{"formula": "Si0.75Ge0.25(001) channel strained to Si with HfO2/SiO2 as gate dielectric", "case": "added Sb atom (bonded to 1 O at 1.96 Å and 2 Ge at 2.63 Å; at the Si0.75Ge0.25/SiO2 interface at the channel's lower face) at a Si dangling bond (backed by two Ge and one O) with Sb in place of the Si (charge 0; at the Si0.75Ge0.25/SiO2 interface at the channel's lower face) in a stack", "xc": "r2SCAN ΔSCF on HSE06 geometries", "remark": "atoms' shifts narrowly missed their lab check; one small model of the interface; the alloy is an ordered stand-in", "difference of the Sb 3d binding energy from that of gaseous SbH3 (the solid's counted from the valence band maximum of Si0.75Ge0.25, and the gas's from the vacuum level) [eV]": -6.83}